Simulation summary

| compound | space group | theory | bulk modulus [GPa] | experiment |
|---|---|---|---|---|
| Ti4Cd3 | I4/mmm | r²SCAN | 95 | - |
| PdP4 | P21/c | r²SCAN | 95 | - |
| copper antimony ditelluride | Pnma | r2SCAN+rVV10 | 41 | - |
| Mg8In | I4/mmm | r²SCAN | 42 | - |
| AlCrW2O8 | P2/c | r2SCAN+U | 231 | - |
| Y2AlTe | Cmcm | r²SCAN | 65 | - |
| Mg30ZnMnO32 | P4/mmm | r2SCAN+U | 167 | - |
| iron diboride | Pnma | r²SCAN | 327 | - |
| 4H hexagonal silver | - | r²SCAN | 103 | Ag (Fm-3m): bulk modulus = 105 GPa |
| NdAg3Te3 | R-3 | r²SCAN | 38 | - |
| MgTi4Co5 | P4/mmm | r²SCAN | 129 | - |
| La8Sn5Te | I-4 | r²SCAN | 50 | - |